PBEsol predicts that Sn₃C₂Ge(112̄0) (P3m1) (3.8 Å thick film) has a nearest-neighbor distance averaged over all atoms of 2.166 Å, a vertical distance between the film's topmost and bottommost nuclei of 3.391 Å and a smallest interatomic separation of 2.061 Å.
PET-MAD-S 1.6 (machine-learned potential) predicts that WSiC₂ (P6₃mc) has a ΔE_f of 0.23 eV per atom.
LDA predicts that a neutral vacant B site (3-fold site) in B₂NP (P3m1) (supercell size: 36 atoms, reference: pure elements) (remark: doubtful: it includes the strain energy of another functional's geometry) has a formation energy of 0.36 eV.
PBEsol gives TaScB₂(100) (Pmn2₁) (9.4 Å thick film) a workfunction of 3.66 eV.
r²SCAN gives chalcopyrite copper aluminum sulfide a one-third of the trace of the high-frequency dielectric tensor of 5.999 and a static refractive index n(0) averaged over directions of 2.449. Experimentally, it has a refractive index of 2.4 (chalcopyrite).
GFN1-xTB (tight binding) gives substitutional Sb on the W site in WNbS₂Se₂ (P6̄m2) (Sb doping level: 25%) (remark: doubtful: it relaxed to a cell whose proportions differ from the given one's by over 8%) a density of states within about 0.4 eV of the Fermi energy of 0.696 states/eV per atom.
PBE gives Be₂TeSe (Cm) an enthalpy of mixing ΔH_mix from the F4̄3m end members BeSe and BeTe of 27.88 meV/atom.
BKS (force field) predicts that a (100) slab of stishovite (silicon dioxide) (8.5 Å thick film) has a surface energy per unit area of 3.04 J/m^2. In the lab, SiO2 (amorphous) shows a mean surface energy of 0.27 J/m² (surface enthalpy).
PET-OMAD-S (machine-learned potential) predicts that a neutral S interstitial in Mg6SeSTe4 (C2/m) (36-atom cell, from the pure elements) has a formation energy of 0.48 eV.
optB88-vdW gives Sn₃SiC₄ (P4̄3m) a theoretical electronic band gap of 1.85 eV.
rev-vdW-DF2 gives a sheet of Sn2SSe3 (Pm) (2 layers) a theoretical electronic band gap of 0.64 eV.
PET-MAD-S 1.6 (machine-learned potential) gives a neutral Ga-on-B antisite in Cu2GaBSe4 (I-4) (32-atom cell, from the pure elements) a formation energy of -1.19 eV.
rev-vdW-DF2 predicts that a two-dimensional (2D) nanosheet of InTaPI (P3m1) (1-layer) has a cleavage energy E_cl of 0.32 J/m^2.
PBE predicts that substitutional Cl on the S site in Pb₄SSeTe₂ (R3m) (1 out of 4) (remark: doubtful: it includes the strain energy of another functional's geometry) has a substitution energy of -0.26 eV.
PBEsol gives Ti₂ZrHfN₄(100) (I4/mmm) (4.4 Å thick film) a surface energy per unit area of 1.57 J/m^2.
LDA predicts that the (001) surface of MoGe2 (Pnma) (12.8 Å film) has a density of states within about 0.2 eV of the Fermi energy of 0.373 states/eV per atom.
PBEsol predicts that the (010) surface of PtPdGeSi (Pmc21) (18.3 Å film) has a density of states within about 0.2 eV of the Fermi energy of 0.326 states/eV per atom.
PBEsol gives Sn₅Li₂(100) (P4/mbm) (15.3 Å thick film) a nearest-neighbor distance averaged over all atoms of 2.974 Å, a vertical distance between the film's topmost and bottommost nuclei of 13.89 Å and a smallest interatomic separation of 2.900 Å.
PBE predicts that TiSiC₂(112̄0) (P3m1) (4.9 Å thick film) (remark: doubtful: it includes the strain energy of another functional's geometry) has a surface energy per unit area of 2.09 J/m^2.
HSE06@PBE predicts that ZnCdS₂(112̄0) (P3m1) (4.0 Å thick film) has a theoretical electronic band gap of 3.66 eV.
SevenNet-l3i5 (machine-learned potential) gives Ni₂GeSi(010) (P2₁/m) (3.4 Å thick film) a surface energy per unit area of 0.96 J/m^2.
r²SCAN predicts that substitutional P on the C site in zirconium carbosulfide MAX phase (P6₃/mmc) (1 out of 8) has a density of states within about 0.4 eV of the Fermi energy of 0.276 states/eV per atom.
PBE+D3(BJ) predicts that a two-dimensional (2D) nanosheet of CuI (copper iodide) (P3m1) (3L) has an ionization energy of 4.73 eV. Measurements on CuI (F-43m) find an ionisation energy of 6 eV (photoemission threshold).
PBEsol predicts that Sb₄Te₅Se (P1) has a unit-cell parameter a of 4.227 Å, a length of lattice vector b of 7.335 Å and a unit-cell edge length c of 10.20 Å.